With DFT-r2SCAN, we obtain for YbGa2 [P6_3/mmc] a formation energy per atom of -0.67 eV per atom.
With r²SCAN+U, we obtain for Cs2PbMnF6 [P6_3/mmc] a formation energy per atom of -2.87 eV per atom.
With DFT-r2SCAN, we obtain for YTiGe [P4/nmm] (no spin) a formation energy per atom of -0.78 eV per atom.
Calculations on Y6PdI10 [P-1] with r²SCAN+rVV10 yield a formation energy per atom of -1.43 eV per atom.
Experimentally, TiS2 (A (low-temperature solid), P-3m1) has a formation enthalpy of -1.4064 eV/atom (298 K). With DFT-PBE, we obtain for TiS2 [Pnnm] a formation energy per atom of -1.19 eV per atom.
Calculations on KSbF6 [R-3m] with DFT-r2SCAN yield a formation energy per atom of -2.77 eV per atom.
Calculations on KRh2Te2 [I4/mmm] (no spin) with r²SCAN+rVV10 yield a formation energy per atom of -0.51 eV per atom.
Calculations on grattarolaite (Fe3O3(PO4)) [R3m] with r²SCAN+U+rVV10 yield a formation energy per atom of -1.95 eV per atom.
With DFT-r2SCAN, we obtain for Cs3PaO4 [C2] a formation energy per atom of -2.54 eV per atom.
With DFT-PBE, we obtain for Li2SnN2 [P-3m1] a formation energy per atom of -0.24 eV per atom.
Calculations on PbHgF3 [I4/mmm] with r²SCAN+rVV10 yield a formation energy per atom of -2.05 eV per atom.
Calculations on LiLaTc2O6 [R-3] with DFT-r2SCAN yield a formation energy per atom of -2.29 eV per atom.
In the lab, FeS (pyrrhotite-α) shows a formation enthalpy of -0.5182 eV/atom (298 K). Calculations on FeS [P4_2/mnm] with r²SCAN+rVV10 yield a formation energy per atom of -0.49 eV per atom.
Calculations on TiOsP [Pnma] with DFT-PBE yield a formation energy per atom of -0.86 eV per atom.
With DFT-r2SCAN, we obtain for LiCa2Ga [Amm2] a formation energy per atom of -0.24 eV per atom.
With DFT-r2SCAN, we obtain for MgMnAl [Imma] a formation energy per atom of -0.12 eV per atom.